Simulation summary

Crystal, Symmetry, Functional, Remark, ΔHf [eV/atom]
TiW2HfSi4, "Pm, monoclinic", rVV10, doubtful: it includes the strain energy of another functional's geometry, -0.23
Sn2SSe3, "P-3m1, trigonal", SevenNet-l3i5 (machine-learned potential), doubtful: it includes the strain energy of another functional's geometry, -0.08